DFT results

DFT (r2SCAN) run on Ca1 N1 Na1 (space group F-43m, No. 216) finished: net spin moment = 0.00 Bohr magnetons per atom
r²SCAN+U run on Co2 Li3 O5 (space group P-1, No. 2) finished: net spin moment = 0.10 Bohr magnetons per atom
r²SCAN+rVV10 run on Mn2 N1 Ti1 (space group P4/mmm, No. 123) (remark: the magnetic order is undecided) finished: net spin moment = 0.00 Bohr magnetons per atom
DFT (PBE) run on Ge1 Ti1 Y1 (space group P4/nmm, No. 129) finished: net spin moment = 0.08 Bohr magnetons per atom
DFT (PBE) run on CrReO4 (space group C2/m) finished: net spin moment = 0.00 Bohr magnetons per atom
DFT (r2SCAN) run on Ba1 Pb5 Pd3 (space group P6/mmm, No. 191) finished: net spin moment = 0.00 Bohr magnetons per atom
r²SCAN+U+rVV10 run on Tl7V2O2Br8 (space group Immm) finished: net spin moment = 0.00 Bohr magnetons per atom
DFT (r2SCAN) run on Ba1 Li1 Sb1 (space group P-6m2, No. 187) finished: net spin moment = 0.00 Bohr magnetons per atom
r²SCAN+U run on Cs1 F6 V2 (space group Imma, No. 74) finished: net spin moment = 0.56 Bohr magnetons per atom
r²SCAN+U run on F4 Mn1 O1 Sr1 (space group P21/m, No. 11) finished: net spin moment = 0.00 Bohr magnetons per atom
r²SCAN+D4 run on As2 Ge4 Te7 (space group R3m, No. 160) finished: net spin moment = 0.00 Bohr magnetons per atom
r²SCAN+U run on MgFe(SO4)2 (space group C2/m) finished: net spin moment = 0.33 Bohr magnetons per atom
r²SCAN+U run on Ag2 F7 Fe1 Ni1 (space group Imma, No. 74) finished: net spin moment = 0.27 Bohr magnetons per atom [measured: saturation moment per atom 0.191 μB (spontaneous moment, extrapolated to 0 K, magnetisation)]
r²SCAN+rVV10 run on ScAsO4·H2O (space group C2/c) finished: net spin moment = 0.00 Bohr magnetons per atom
r²SCAN+rVV10 run on CuCdCl4·4H2O (space group P-1) (remark: the magnetic order is undecided) finished: net spin moment = 0.00 Bohr magnetons per atom
hybrid DFT (HSE06) run on Cu3 Hf1 Na1 Se4 (space group P-43m, No. 215) finished: net spin moment = 0.00 Bohr magnetons per atom